Calculated properties

Compound & Space group & Case & Method & Remark & Result \\
\hline
corundum (Al2O3) & - & calcium–nitrogen defect pair (Ca_Al–N_O), charge 0, atom: Ca with 5 O at 2.10 to 2.42 Å and 1 N at 2.21 Å, part of the defect & PBEsol ΔSCF on r2SCAN geometries & such values missed their lab check, which had only other elements & core-level Ca 2p binding-energy shift (relative to Ca on Al's site at charge -1) 1.03 eV \\
clean Cu2O(111) surface & - & surface Cu atom (bonded to 2 H and O, and to Si of the adsorbate; 0.3 Å below the adsorbate-free surface's top heavy atom) beside reacted SiH2(NEt2)2 (split into C8H21N2Si (on Cu and O) and H (on Cu)), at a coverage of 0.81/nm² & r2SCAN on r2SCAN+rVV10 geometries & another termination may be more stable; the surface is metastable, as it has a lower form; includes a rearrangement of the slab; other products may be lower & Bader charge of Cu (ground state) 0.43 e; Bader charge of Cu (with the core hole, counting its charge) 0.98 e \\
Mo self-adatom on Mo(110) with 25 at.% Ir in the outermost layer & - & - & RPBE & not checked against measurements; the added element's arrangement is assumed & barrier for exchange with a surface atom 1.522 eV \\
gaseous AlH(NiPr2) & - & name: (diisopropylamido)hydridoaluminium & binary-encounter-Bethe (BEB) theory on G0W0 levels//ωB97X-D3(BJ) & not checked against measurements & electron energy at the peak of the ionization cross section 69 eV \\
reaction Al(CH3)2Cl* → Al(CH3)2* + Cl* on Al-terminated RuAl(100) precovered with 1.9 chd per nm² & - & 1.61 nm² cell, chd: 1,3-cyclohexadiene & r2SCAN+rVV10//rev-vdW-DF2 & the same calculation in rev-vdW-DF2 missed its lab check on clean surfaces' barriers; the clean surface's cell may differ in width & energy of the transition state less that on the clean surface, both relative to the gas -0.06 eV \\
a free-standing (011) film of 8 cation layers cut from polar orthorhombic (Pca21) ZrO2 & - & polar axis c, with 1 × (O replaced by NH) on each face per 38 Å² cell & HSE06 on r2SCAN+rVV10 geometries & not checked against measurements; the bare film is only metastable; it may have no barrier to the lower form; sensitive to the arrangement of H; only metastable & change in ionisation energy from the bare film (from the bulk band edge, mean of both faces) -0.10 eV \\
polar α-In2Se3-type monolayer In2S3 carrying a GaSe-type AlTe monolayer on top & - & polarization away from AlTe (GaSe prototype), AlTe on the sixfold surface of the polar layer, 1×1 on 1×1 supercells, polar layer strained to fit & rev-vdW-DF2 & not checked against measurements; rough, as the gap is nearly or fully closed; sensitive to the choice of valence shells & interlayer binding energy 19.91 meV/Å²; interlayer spacing between the facing atomic planes 2.930 Å \\
β-Ga2O3 & - & indium–lithium defect pair (In_Ga–Li_Ga), charge -1, spin 1/2, on the Ga site with 4 O at a mean 1.84 Å and the Ga site with 6 O at a mean 2.00 Å, about C1 symmetry, nucleus: Ga with 6 O at 1.92 to 2.07 Å, 1.98 Å from the atom with the most spin & HSE06 & the isotropic part lacks core polarization & principal ⁶⁹Ga hyperfine value (smallest in size) -70.4 MHz; principal ⁶⁹Ga hyperfine value (middle in size) -70.7 MHz; principal ⁶⁹Ga hyperfine value (largest in size) -72.8 MHz \\
indium gallium oxide (amorphous, 2 In per 1 Ga) & - & O atom (bonded to 3 In and 1 Ga; 2.77 Å from the defect) at an O vacancy holding one H (charge -1; as H on metal; the missing O was bonded to 2 In and 1 Ga; nearest metals In at 1.9 Å, In at 2.0 Å, Ga at 2.8 Å, In at 3.4 Å and In at 3.4 Å) & r2SCAN & such values missed their lab check; a learned potential made the glass; it may ionize in a larger cell; metals trap two of the electrons, and in HSE06 such forms are almost never as stable as charge +1; includes a lasting rearrangement of the glass & quadrupole coupling C_Q of ¹⁷O 1.74 MHz; field-gradient asymmetry η 0.79 \\
amorphous Ga-Zn oxide (Ga:Zn = 1:2) & - & Zn atom (bonded to 4 O; 2.65 Å from the defect) at interstitial H (charge -1; as a hydroxyl; nearest metals Zn at 2.2 Å, Zn at 2.4 Å, Zn at 2.5 Å, Zn at 2.6 Å and Zn at 2.7 Å) & r2SCAN & not checked against measurements; a learned potential made the glass; metals trap two of the electrons, and in HSE06 such forms are almost never as stable as charge +1; includes a lasting rearrangement of the glass; without the cell's charged background, about 0.2 eV higher per unit of positive charge; with the core hole its sign may differ & initial-state Zn 1s binding-energy shift (relative to its element's mean in the defect-free film) -0.35 eV; initial-state Zn 1s binding-energy shift (relative to the same atom without the defect) -0.18 eV \\
In2O3(111) (bixbyite, clean surface) & - & surface O atom (bonded to H and 3 In; 0.1 Å above the adsorbate-free surface's top heavy atom) beside reacted HCl (split into Cl (on In) and H (on O)), at a coverage of 0.56/nm² & r2SCAN on r2SCAN+rVV10 geometries & other products may be lower & Bader charge of O (ground state) -1.32 e; Bader charge of O (with the core hole, counting its charge) -0.85 e \\
interstitial hydrogen in amorphous indium–gallium–tin–zinc oxide, In:Ga:Sn:Zn = 2:1:1:2 & - & 145-atom model no. 5, EF = E_CBM, chemical potential from ½H2 & HSE06 (relaxed in HSE06) & a learned potential made the glass; the activation energy is too high, to judge by measurements on In-Ga-Zn oxides & lowest formation energy plus long-range migration barrier (charge +1) 0.06 eV \\
zircon-type ZrSiO4 & - & vacancy on the oxygen sublattice (V_O), spin state with total moment 1 μB for defect charge -1 and 0 μB for defect charge -2, metastable form of the defect at charge -1 & HSE06 & the spin is unsure; a lower electronic state was found; such barriers missed their lab check, and real ones can be far lower & classical capture barrier from the configuration-coordinate curves (electron capture at charge -1) 0.05 eV; Marcus capture barrier (electron capture at charge -1) 0.04 eV \\
pristine GaN(10-10) & - & ordered monolayer of the sulfonic acid C12H26O3S (R-SO3H → RSO3* + H*, R = dodecyl, H* on a surface anion) & BEEF-vdW on rev-vdW-DF2 geometries & this kind of calculation missed its lab check & packing density with the lowest energy per molecule (out of 2.43, 3.04 and 4.06) 3.04 molecules/nm² \\
N on O's site near the interface of SiO2 on Si(001) & - & site in the amorphous SiO2 film, 1.3 Å off interface 2, CN = 2 (Si) & TASK & one site in one model; shallow levels aren't counted; includes a wider rearrangement of the stack & stable charge across the gap of Si -1 e \\
gallium dangling bond back-bonded to three nitrogen atoms near the interface of SiO2 on polar Al0.25Ga0.75N faces & - & 0.6 Å into the Al0.25Ga0.75N from interface 1, the metal face, (0001), of Al0.25Ga0.75N against SiO2, total charge 0, reaction: among the atoms of Ga-H + H2O, a step that breaks Ga-H and O-H and forms Ga-O and H-H & HSE06 & one path at one site in one model; a more direct path may be much lower; not checked against measurements & energy of the transition state relative to the neutral passivated site alone and H2O in the gas -0.96 eV \\
a-InGaZnO4 terminated by OH at an areal density of 6.9 nm⁻² & - & band of the O-H stretch of OH bonded to Ga (one mode per cell) at the reacting site after the step O-HfCl3* + H2O → O-HfCl2(OH)* + HCl (earlier: HfCl4 binds at O-H and loses Cl as HCl), 1.2 nm² per periodic cell & PBEsol & such values missed their lab check in r2SCAN+rVV10; one small patch, and a learned potential made the glass; other bonds also changed, which the equation doesn't show; the product may have lower forms & harmonic wavenumber 3721 cm-1 \\
4H-SiC & - & magnesium–phosphorus defect pair (Mg_Si–P_C), 4H polytype, charge +2, spin 3/2, on the quasi-cubic site of C and the quasi-cubic site of Si, about C3v symmetry, nucleus: Si with 4 C at 1.85 to 1.88 Å, 1.85 Å from the atom with the most spin, mean of 6 alike & HSE06 & - & net spin on the atom (in its Voronoi cell) 0.000 electrons; net s spin on the atom (in its PAW sphere) -0.004 electrons; net p spin on the atom (in its PAW sphere) -0.007 electrons; net d spin on the atom (in its PAW sphere) 0.009 electrons \\
ordered Hf0.5Zr0.5O2 & P21 & bromine at the oxygen position (Br_O), ordered alloy, lattice site 2a, coordination shell Zr ×2, Hf ×1, O ×1 at avg. 2.21 Å & DD-RSH-CAM & the carriers may be the host's own; a charge may not be stable; this method missed its lab check on levels & emission width at 300 K (hole capture at charge 0) 0.60 eV \\
indium zinc oxide (amorphous, 2 In per 1 Zn) & - & In atom (bonded to 5 O; to 6 O without the defect; 2.10 Å from the defect) at an O vacancy with one H 3.1 Å away (charge -1; as H on metal; the missing O was bonded to 3 In; the metals nearest to the vacant site are In at 1.5 Å, In at 2.1 Å, In at 2.4 Å, Zn at 2.4 Å and In at 3.6 Å) & HSE06 on r2SCAN geometries & such values missed their lab check, which had only other elements; a learned potential made the glass; it may ionize in a larger cell; metals trap two of the electrons, and in HSE06 such forms are almost never as stable as charge +1; includes a lasting rearrangement of the glass & quadrupole coupling C_Q of ¹¹⁵In -287 MHz \\
polar Pca2₁ Hf0.5Zr0.5O2 containing Sr on 3.12% of cation sites together with compensating O-site vacancies on 1.56% of O sites & - & (001)-oriented film at +2% epitaxial strain, biaxial, one Zr16Hf15SrO63 special quasirandom structure, uniform switching through the Pbcm phase, oxygen ions passing through the cation planes & PBEsol & not checked against measurements & switching barrier 152.1 meV per formula unit; energy of the reversed state relative to the start, with the dopants left in place 0.7 meV per formula unit; spontaneous polarization (half the charge switched along c) 67.9 μC/cm² \\
m-HfO2 & - & aluminum–copper defect pair (Al_Hf–Cu_i), lowest-energy configuration for each charge state & r2SCAN & the supercell may bias an open shell's anisotropy; not checked against measurements & slope of the formation energy with tensile biaxial strain in the (001) plane (charge +1, Fermi level at the valence band top) 73 meV/%; slope of the formation energy with tensile strain under uniaxial stress along [100] (charge +1, Fermi level at the valence band top) 14 meV/% \\
hexagonal La2O3 & P-3m1 & cobalt at the lanthanum position (Co_La), total spin moment of 5 μB in the +3 charge state and 6 μB in the +2 charge state & HSE06 & the same atoms are lower as another defect; may be a broken-symmetry spin state; the spin is unsure; the host also self-traps holes; from an extrapolated curve; such barriers missed their lab check, and real ones can be far lower & classical capture barrier from the configuration-coordinate curves (hole capture at charge +2) 0.08 eV; Marcus capture barrier (hole capture at charge +2) 0.08 eV \\
rearranged form of amorphous Si3N4 with NH2 and NH & - & one impact of a neutral 50 eV Ar atom, incident at 75° from the normal, on a line that passes 0.93 Å from H 0.8 Å below the top and 1.55 Å from N 1.4 Å below the top, slab at 0 K, depths below the host's highest atom, negative above it & r2SCAN molecular dynamics & one trajectory, not a mean; a learned potential made the glass & kinetic energy of the projectile (at 0.8 fs) 50.05 eV; kinetic energy of the projectile (at 5 fs) 50.00 eV; kinetic energy of the projectile (at 9.2 fs) 49.59 eV; kinetic energy of the projectile (at 13.4 fs) 47.52 eV; kinetic energy of the projectile (at 17.8 fs) 42.98 eV; kinetic energy of the projectile (at 18.6 fs) 42.25 eV \\